Computed values

r2SCAN+SOC run on BeGa₂S₄ (I4̄) finished: valence split off energy = 0.082 eV, valence spin splitting = 0.00 meV, conduction spin splitting = 0.00 meV
r2SCAN+SOC run on Cl₉Cs₃Mg₂Sr (P3̄m1) finished: valence split off energy = 0.065 eV, valence spin splitting = 0.00 meV, valence spin splitting coefficient α = 0.00 eV Å, conduction spin splitting = 0.00 meV, conduction spin splitting coefficient α = 0.00 eV Å
r2SCAN+SOC run on BeHfS₅Sr₂ (Cmc2₁) finished: valence split off energy = 0.081 eV, valence spin splitting = 17 meV, valence spin splitting coefficient α = 0.17 eV Å, conduction spin splitting = 0.00 meV, conduction spin splitting coefficient α = 0.06 eV Å
r2SCAN+SOC run on BrClLi₂ (P3m1) finished: valence split off energy = 0.43 eV, valence spin splitting = 0.00 meV, conduction spin splitting = 0.00 meV
r2SCAN+SOC run on Ba3TeSe2 (P-3m1) finished: valence split off energy = 0.62 eV, valence spin splitting = 0.00 meV, valence spin splitting coefficient α = 0.00 eV Å, conduction spin splitting = 0.00 meV, conduction spin splitting coefficient α = 0.00 eV Å
r2SCAN+SOC run on FrMg₄P₃ (P4/mmm) finished: valence split off energy = 0.12 eV, valence spin splitting = 0.00 meV, valence spin splitting coefficient α = 0.00 eV Å, conduction spin splitting = 0.00 meV, conduction spin splitting coefficient α = 0.00 eV Å
r2SCAN+SOC run on K₄O₁₂PaTa₃ (Im3̄m) finished: valence split off energy = 0.019 eV, valence spin splitting = 0.00 meV, valence spin splitting coefficient α = 0.00 eV Å, conduction spin splitting = 0.00 meV, conduction spin splitting coefficient α = 0.00 eV Å
r2SCAN+SOC run on AgLi₅Se₃ (C2/c) finished: valence split off energy = 0.24 eV, valence spin splitting = 0.00 meV, valence spin splitting coefficient α = 0.00 eV Å, conduction spin splitting = 0.00 meV, conduction spin splitting coefficient α = 0.00 eV Å